Q: What does r2SCAN on r2SCAN+rVV10 geometries give for a surface W atom (bonded to H and 10 W; level with the adsorbate-free surface's top heavy atom; one of 3 alike) beside adsorbed atomic H on pristine W(110) (at a coverage of 0.88/nm²)?
A: The atoms-in-molecules (AIM) charge on W in the ground state is 0.08 e, the q_Bader(W) with the core hole (hole charge included) is -0.49 e and the range (max − min) of W 4f7/2 shifts over like atoms in the initial-state approximation is 0.07 eV.

Task: estimate the r²SCAN result for Mo on W's site in 2H-WSe2 in P63/mmc (2H polytype, at the measured lattice, charge 0, atom: W with 6 Se at 2.52 to 2.53 Å, 3.3 Å from the defect).
Answer: QTAIM atomic charge of W in the ground state 1.08 e and W Bader charge variation ΔQ with respect to the perfect lattice 0.00 e

Task: estimate the r²SCAN result for Se substituting for S in 2H-tungsten disulphide (2H polytype, at the measured lattice, charge 0, atom: W with 5 S at 2.40 Å and 1 Se at 2.52 Å, 2.5 Å from the defect).
Answer: QTAIM atomic charge of W in the ground state 1.30 e and W Bader charge variation ΔQ with respect to the perfect lattice -0.06 e

Q: What does r2SCAN+rVV10 give for W adatom on freestanding 1H-MoS2 (monolayer, ε = 6% biaxial tension) with one S vacancy on each side, nearest to each other (at its adsorption site)?
A: The QB(W) is 0.14 e, the Hirshfeld spin moment of W is 0.33 Bohr magnetons, the M_tot is 2 Bohr magnetons and the nearest-neighbor W–Mo distance is 2.47 Å.